Calculated properties

Task: estimate the r2SCAN meta-GGA result for V_O–N complex near the a-Al2O3/a-In3GaZn2O8 interface (6.7 Å into the amorphous In3GaZn2O8 from interface 2) (remark: one site in one model; the glass itself may hold the carrier; includes a wider rearrangement of the stack; the same calculation in HSE06 missed its lab check).
Answer: (+1/-1) charge transition level above the VBM of amorphous In3GaZn2O8 1.04 eV

Q: What does HISS give for an O vacancy with added 2 F near the interface of amorphous HfO2 on amorphous In3GaZn2O8 (0.0 Å into the amorphous HfO2 from interface 2) (remark: one site in one model; the same calculation in HSE06 missed its lab check)?
A: The (+2/0) charge transition level above the VBM of amorphous In3GaZn2O8 is 1.00 eV.